According to transition-state theory on rev-vdW-DF2//r²SCAN+rVV10, the reaction SiMe3(NMe2) → SiMe3* + NMe2* (SiMe3(NMe2) = (dimethylamino)trimethylsilane) on amorphous HfO2 with 6.7 F per nm² (1.19 nm² cell, gas at 10 Pa) (remark: this method missed its lab check on sticking probabilities; a lower path may exist; one patch of a glass that a learned potential made; the slab has a lower form; with estimated vibrations) has a Arrhenius activation energy of the reaction from the adsorbed state (250 °C) of 1.45 eV, a log10 of the rate constant of the reaction from the adsorbed state in s⁻¹ (250 °C) of -1.5, a log10 of the reverse rate constant in s⁻¹ (250 °C) of 1.6 and a log10 of the forward rate per site in s⁻¹, ignoring the reverse reaction (250 °C) of -5.6.
According to transition-state theory on r²SCAN+rVV10, the reaction N-H* + Mo(NMe2)4 → N-Mo(NMe2)3* + HNMe2 (Mo(NMe2)4 = tetrakis(dimethylamido)molybdenum) at a full inhibitor layer of acetylacetone (enol) (bound by Hacac + NH2* → C5H7O2* + NH3; 3.4 per nm²) on amorphous Si3N4 with 4.3 NH2 and 4.3 NH per nm² (1.16 nm² cell, gas at 10 Pa) (remark: not checked against measurements; from a constrained structure, not a true saddle; its edge-sharing tetrahedra may be unusually reactive; its electronic state is in doubt; one patch of a glass that a learned potential made; the final products' energy is unknown; the slab has a lower form; with estimated vibrations) has a log10 of the net rate per site in s⁻¹, ignoring competing reactions (150 °C) of -77.2, a log10 of the net rate per site in s⁻¹, ignoring competing reactions (250 °C) of -63.0 and a log10 of the net rate per site in s⁻¹, ignoring competing reactions (350 °C) of -53.3.
At the r²SCAN-D4//PBE0-D3(BJ) level, the gas-phase reaction [Ca(Me-amd)2]2 → 2 Ca(Me-amd)2 (Me-amd: N,N'-dimethylacetamidinato) (remark: not checked against measurements) shows a dissociation enthalpy at 298 K of 174.3 kJ/mol.
According to r²SCAN+rVV10 with PBEsol's Born charges and ε∞, PbTiO₃ (perovskite) ((001)-oriented film under -2% biaxial strain, space group P4mm, pseudocubic axes with a ≤ b, single domain, 0 K, constant strain) (remark: this method missed its lab check; the cell is polar, so this may be a frozen ferroelectric's response) has a permittivity between fields of ±1 MV/cm (normal to the film) of 26.3, a polarization induced by 1 MV/cm (normal to the film, in the stiffer sense) of 2.19 μC/cm² and an energy density stored at 1 MV/cm (normal to the film, in the stiffer sense) of 1.08 J/cm³.
At the r²SCAN on PBEsol geometries level, randomly distributed O interstitials in cobalt [P6₃/mmc, hexagonal] (6.2 per 100 host sites, ferromagnetic initial configuration) (remark: this functional tends to overestimate metals' moments) shows a mean size of an atom's magnetic moment of 1.73 μB and a largest size of an atom's magnetic moment of 1.98 μB.
At the rev-vdW-DF2//r²SCAN+rVV10 level, the reaction O-[C4H12NSi]* + HfCp(OMe)3 → O-Hf(C5H5)(OMe)2* + [C4H12NSi]OMe (HfCp(OMe)3 = (cyclopentadienyl)trimethoxohafnium) at a full inhibitor layer of bis(dimethylamino)dimethylsilane (bound by SiMe2(NMe2)2 + H* → SiC4H12N* + C2H7N; 2.1 per nm²) on amorphous SiO₂ with 4.1 OH per 100 Å² of surface (surface cell area 1.45 nm²) (remark: not checked against measurements; one patch of a glass that a learned potential made; the separated products may be too high; the slab has a lower form) shows a reaction energy (from the separated reactants to the separated products) of 0.02 eV.
At the HSE06 ΔSCF on r²SCAN geometries level, the V_S-N_S complex in 2H-tungsten disulfide [P6₃/mmc, hexagonal] (2H polytype, at the measured lattice, charge +1, atom: N with 3 W at 1.94 Å, part of the defect) (remark: such values missed their lab check) shows a core-level N 1s binding-energy shift (relative to N on S's site at charge -1) of 2.65 eV.
At the RPBE//r²SCAN+rVV10 level, the reaction GaCl3(g) → GaCl2* + Cl* (dissociative adsorption; GaCl2 goes to the Ge atom and Cl to the Si atom) at neighbouring atoms of two dimers in one row (bare Si and bare Ge) on 2×1-reconstructed Si(001), otherwise H-terminated (2.36 nm² supercell) (remark: not checked against measurements) shows a reaction energy (from the separated reactants to the product) of -2.08 eV.